First-principles data

Formula, Case, Method, Remark, ¹⁷⁷Hf isotropic hyperfine parameter a_iso [MHz], Dipolar ¹⁷⁷Hf hyperfine coupling constant T (A∥ = a_iso + 2T) [MHz]
ferroelectric orthorhombic hafnia, "W dopant on a Hf site (W_Hf), charge +1, spin 1/2, about C1 symmetry, nucleus: Hf with 7 O at 2.03 to 2.26 Å, 3.48 Å from the atom with the most spin", r2SCAN on HSE06 geometries, hardly checked against measurements for such a metal; the electron may be partly the host's own; the isotropic part lacks core polarization, 8.83, 0.36